Simulation summary

hybrid DFT (HSE06) run on Ti4AgAl3 [Pmmm] finished: formation energy per atom = -0.3 eV atom⁻¹
DFT (LDA) run on Zn4Ag3 [I4/mmm] finished: density of states within about 0.2 eV of the Fermi energy = 0.257 states/eV per atom
DFT (r2SCAN) run on TaRh2Al [P4/mmm] finished: mean atomic volume = 14 Å³ per atom
DFT (r2SCAN) run on ordered Mg0.75Zn0.25O [R-3m], -1.6% uniaxial strain along [1-100] finished: E(ε) − E(0) = 2.419 meV atom⁻¹, uniaxial stress σ (positive in tension) = -5.025 GPa
DFT (r2SCAN) run on Mg2AuCu [Fm-3m] finished: formation energy per atom = -0.4 eV atom⁻¹
GAM run on Y2AgSn [P4/mmm] (remark: doubtful: it relaxed to a cell whose proportions differ from the given one's by over 8%) finished: formation energy per atom = -0.4 eV atom⁻¹
DFT (LDA) run on TiNbGa2 [P4/mmm] finished: calculated bandgap = 0.0 eV
DD-RSH-CAM run on Sc2YAl3N6 [P3m1] finished: calculated lowest direct band-gap energy E_dir = 2.722 eV
r2SCAN-L run on ZnMoN2 [P63mc], +3% biaxial strain in the (10-10) plane finished: density of states within about 0.2 eV of the Fermi energy = 0.039 states/eV per atom
DFT (r2SCAN) run on KZnSO4F [C2/c] finished: lowest optical phonon frequency at Γ (imaginary shown as negative) = -29.05 cm⁻¹
PET-OMat-S (machine-learned potential) run on Ga2AlAs3 [C222_1] finished: formation energy per atom = -0.4 eV atom⁻¹
r2SCAN+SOC run on inverse perovskite La3InO, at 1.5 GPa finished: mean atomic volume = 26 Å³ per atom
GFN1-xTB (tight binding) run on 3R-NbS2 [R3m], +0.75% shear strain between [11-20] and [1-100] finished: lowest optical phonon frequency at Γ (imaginary shown as negative) = 154.4 cm⁻¹
PBEsol+DMFT run on ordered Zr0.5Ti0.5N [C2/m] finished: largest long-lived d-shell local moment in the paramagnetic state = 0.145 Bohr magnetons, max. instantaneous d moment = 1.451 Bohr magnetons, quasiparticle mass enhancement = 1.194
hybrid DFT (HSE06) run on InScCu2O2Te2 [P4mm] finished: calculated bandgap = 0.0 eV
DFT (r2SCAN) run on Ir2AuZn3 [P4/mmm] finished: density of states within about 0.4 eV of the Fermi energy = 0.331 states/eV per atom